Calculated properties

rhombohedral AuBa3(11-20) surface in R-3m, film 9.2 angstroms in thickness by r²SCAN -> DOS within ~0.2 eV of E_F 1.387 states/eV per atom
tetragonal Ga2Zn2Y in I4/mmm by PBEsol -> DOS within ~0.2 eV of E_F 0.231 states/eV per atom
Nb2VSi2 in P4/mbm by rev-vdW-DF2 -> DOS within ~0.2 eV of E_F 0.752 states/eV per atom
LaN2 in Fm-3m, (110) surface, 4.1 Å film by r2SCAN+SOC -> DOS within ~0.2 eV of E_F 0.738 states/eV per atom
CrMoAs2 in Pmc21, (010) surface, 12.5 Å film by HSEsol -> DOS within ~0.2 eV of E_F 0.390 states/eV per atom
NbPdSi in Pnma, (110) surface, 9.7 Å film by r²SCAN -> DOS within ~0.2 eV of E_F 0.610 states/eV per atom
hexagonal Nb4B2SnGe in P-6m2 by HSE06 -> DOS within ~0.2 eV of E_F 0.424 states/eV per atom
tetragonal HfScMg(100) surface in P4/nmm, film 9.5 angstroms in thickness by PBEsol -> DOS within ~0.2 eV of E_F 1.225 states/eV per atom